We ran r2SCAN+rVV10 on GeMn2V (space group Fm-3m) and found that its net magnetic moment is 1.23 μB/atom.